Simulation summary

gas-phase dissociation WF6(SMe2) → WF6 + Me2S
functional: r2SCAN-D4//ωB97X-D3(BJ)
remark: not checked against measurements
bond dissociation energy at 0 K: 0.21 eV

zinc blende BN, native nitrogen interstitial (N(i)), charge -1, D2d symmetry, local vibrational mode: the highest of 2, mainly a stretch of N-N
functional: r²SCAN
isotope shift of the harmonic wavenumber (¹⁵N in place of ¹⁴N at the defect's N): -26.4 cm-1
isotope shift of the harmonic wavenumber (¹⁵N in place of ¹⁴N at an N 1.31 Å from the defect's N): -26.4 cm-1

N3≡Si• dangling bond near the Si3N4/GaN polar-face interfaces, 1.0 Å into the amorphous Si3N4 from interface 2, the N face, (000-1), of GaN against Si3N4, total charge 0, reaction: Si• + H2 → Si-H + H
functional: LC-ωPBE
remark: one path at one site in one model; not checked against measurements
forward barrier: 0.59 eV

HfO2 (Pca21), Ti on Hf's site, net spin 1 μB at charge +1 and 0 μB at charge 0
functional: r²SCAN
remark: the same atoms are lower as another defect; one charge would lose its carrier to a band; the host itself traps this carrier about as well; this method missed its lab check
transition level above valence band (+1/0): -0.10 eV
transition level below conduction band (+1/0): 5.04 eV

MgO (Fm-3m), Se on O's site, neutral, 1e20 defects/cm³, 300 K, relaxation-time approximation
functional: r2SCAN + T-matrix and Boltzmann transport
remark: this method missed its lab check
phonon frequency (below which 50% of the heat is carried): 5.6 THz
phonon mean free path (below which 50% of the heat is carried): 31 nm

CdTe (F-43m), intrinsic stacking fault on (111)
functional: LDA on r2SCAN geometries
fault energy: 14.4 mJ/m²

Mg6 cluster on H-terminated Si(111) (one H per top Si atom), lowest-lying isomer found, unreacted with the support
functional: rev-vdW-DF2
remark: the same calculation in r2SCAN+rVV10 missed its lab check; a larger cell may hold a lower, longer shape
binding energy per atom against isolated adatoms (positive if bound): 0.29 eV
energy per atom relative to the bulk metal: 0.94 eV
binding energy per atom against free atoms (positive if bound): 0.43 eV
energy to split into adsorbed clusters of 3 and 3 atoms: 0.77 eV

monoclinic Ga2O3, substitutional lithium impurity at the gallium site (Li(Ga)), Ga site surrounded by 4 O atoms averaging 1.84 Å away, m_tot(q = +1) = 3 μB, m_tot(q = 0) = 2 μB, q = 0 not in its ground-state configuration
functional: HISS
remark: the spin is unsure; such values missed their lab check
relaxation energy (charge +1, from the geometry of charge 0): 1.43 eV
Huang Rhys factor (charge +1, from the geometry of charge 0): 34
effective phonon energy (charge +1, along the +1/0 configuration coordinate): 38 meV
relaxation energy (charge 0, from the geometry of charge +1): 1.43 eV
Huang Rhys factor (charge 0, from the geometry of charge +1): 30
effective phonon energy (charge 0, along the +1/0 configuration coordinate): 42 meV